{"compound": "clean GaAs(001)-c(4×4)β surface", "system": "reaction NH2N(CH3)2(g) → NH2* + N(CH3)2* (dissociative adsorption) at the two atoms of one dimer (bare As and bare As), site: central dimer of a block, cell area: 1.28 nm²", "method": "r²SCAN+rVV10", "remark": "other bonds change too", "length of the new N-As bond in the product (shorter of two) [Å]": 1.85, "length of the new N-As bond in the product (longer of two) [Å]": 1.85}